Computed values

Within DFT (r2SCAN), an O atom (bonded to 1 In, 1 Ga and 1 Zn; 3.62 Å from the defect) at an O vacancy holding one H (charge -1; as H on metal; the missing O was bonded to 1 In, 1 Ga and 1 Zn; nearest metals Ga at 1.4 Å, In at 1.7 Å, Zn at 2.2 Å, Zn at 3.3 Å and In at 3.5 Å) in InGaZnO4 with an amorphous structure (remark: not checked against measurements; a learned potential made the glass; metals trap two of the electrons, and in HSE06 such forms are almost never as stable as charge +1; without the cell's charged background, about 0.2 eV higher per unit of positive charge; with the core hole its sign may differ) is found to have an initial-state O 1s binding-energy shift (relative to its element's mean in the defect-free film) of -0.61 eV and an initial-state O 1s binding-energy shift (relative to the same atom without the defect) of 0.05 eV.